Calculated properties

A surface Zn atom (bonded to 3 O, and to F of the adsorbate; 2.6 Å below the adsorbate-free surface's top heavy atom) beside reacted HF (split into F (on Zn) and H (on O)) on ZnO(10-10) (wurtzite), fluorinated, 11.9 F per square nanometre (coverage 0.75 per nm²) was studied in r2SCAN+rVV10 (remark: the surface is metastable, as it has a lower form; other products may be lower), where its shortest bond length Zn-O equals 1.88 Å, its longest bond length Zn-O equals 2.00 Å and its bond length Zn-F (to the adsorbate) equals 2.07 Å.